## In-Zn-O in the amorphous phase (In:Zn at. ratio 1:2), In atom (bonded to 5 O; to 6 O without the defect; 3.86 Å from the defect) at interstitial H (charge -1; as a hydroxyl; nearest metals Zn at 2.4 Å, Zn at 2.5 Å, In at 2.9 Å, Zn at 3.0 Å and In at 3.1 Å)
r²SCAN results
remark: such values missed their lab check, which had only other elements; a learned potential made the glass; it may ionize in a larger cell; metals trap two of the electrons, and in HSE06 such forms are almost never as stable as charge +1; includes a lasting rearrangement of the glass
¹¹⁵In NMR quadrupolar coupling parameter C_Q: 159 MHz
η_Q: 0.56

## In-Zn-O in the amorphous phase (In:Zn at. ratio 5:1), In atom (bonded to 6 O at 2.12 to 2.28 Å), pristine, quenched model 7
LAK on r²SCAN geometries results
remark: such values missed their lab check, which had only other elements; a learned potential made the glass
¹¹⁵In NMR quadrupolar coupling parameter C_Q: -145 MHz

## amorphous 4:1:1 indium-gallium-zinc oxide, In atom (bonded to 6 O; to 7 O without the defect; 2.52 Å from the defect) at an O vacancy (charge +2; the missing O was bonded to 4 In; nearest metals In at 2.2 Å, In at 2.4 Å, In at 2.5 Å, In at 2.7 Å and In at 3.6 Å)
r²SCAN results
remark: such values missed their lab check, which had only other elements; a learned potential made the glass
¹¹⁵In NMR quadrupolar coupling parameter C_Q: 180 MHz
η_Q: 0.53

## amorphous 1:1:2 indium-gallium-zinc oxide, In atom (bonded to 6 O; 2.44 Å from the defect) at an O vacancy (charge +2; the missing O was bonded to 4 In; nearest metals In at 2.3 Å, In at 2.4 Å, In at 2.4 Å, Zn at 2.8 Å and In at 3.3 Å)
r²SCAN results
remark: such values missed their lab check, which had only other elements; a learned potential made the glass; includes a lasting rearrangement of the glass; the sign means little, as η is near 1
¹¹⁵In NMR quadrupolar coupling parameter C_Q: -222 MHz
η_Q: 0.93